Calculated properties

fluorine-passivated Si(100)-2×1 surface with a single F on every dimer atom, surface Si atom (bonded to 3 Si, and to Si of the adsorbate; 1.5 Å below the adsorbate-free surface's top heavy atom) beside reacted Si2H6 (split into H4Si (with no bond to the surface) and FH2Si (with F from the slab, on Si)), coverage 0.85 × 10¹⁴ cm⁻² by r2SCAN ΔSCF on r2SCAN+rVV10 geometries (remark: its lab check passed, but had no case like this; other products may be lower) → core-level Si 2p3/2 binding energy (from the vacuum level of the adsorbate-free surface, calibrated to one measured line) 105.46 eV, core-level Si 2p3/2 binding-energy shift (relative to the substrate's own line) -0.08 eV, initial-state part of the Si 2p3/2 shift (relative to the substrate's own line) -0.23 eV, final-state (screening) part of the Si 2p3/2 shift (relative to the substrate's own line) 0.15 eV